Formula & Space group & System & experiment & Theory & Remark & Calculated band gap [eV] \\
\hline
B1 gallium mononitride (001) surface & - & 12.7 Å film & bulk GaN (phase not stated): band gap 3.4 eV (direct, approximate) & HSE06@PBE & - & 1.19 \\
Pt$_3$SSe$_5$ & #157 & - & - & PBE+D3(BJ) & - & 0.00 \\
MnFe (110) surface & #123 & 6.9 Å film & - & DFT-PBEsol & doubtful & 0.00 \\
ordered Si$_{0.5}$Ge$_{0.25}$Sn$_{0.25}$ (11$\bar{2}$0) surface & #156 & 4.1 Å film, hydrogen-capped & - & HSEsol & - & 3.49 \\
ZrGa$_3$ (100) surface & #139 & 7.7 Å film & - & vdW-DF-cx & - & 0.00 \\
Ti$_2$VC$_3$ & #71 & - & - & DFT (LDA) & - & 0.00 \\
ruthenium monoaluminide & - & (110) film, about 11 Å thick & - & DFT-r2SCAN & - & 0.00 \\
beta-trisilicon tetranitride & #176 & - & Si3N4 (amorphous): band gap 5.0 eV (stoichiometric) & DFT-PBE & - & 4.32 \\